Simulation summary

At the r2SCAN meta-GGA level, hexagonal Cd₃BAsO₃ (P6₃/mmc, #194) shows a ρ_calc of 6.462 g/cm3, a mean NN distance of 1.925 Å, a lattice parameter a of 5.024 Å, a lattice parameter c of 11.08 Å and a first-shell ⟨d⟩ at the Cd site of 2.421 Å.
At the r2SCAN meta-GGA level, tetragonal ScPd₂Sb (I4/mmm, #139) shows a ρ_calc of 8.902 g/cm3, a mean NN distance of 2.876 Å, a lattice parameter a of 4.316 Å, a lattice parameter c of 7.602 Å and an average distance from the Pd site to its 12 nearest neighbors of 2.934 Å.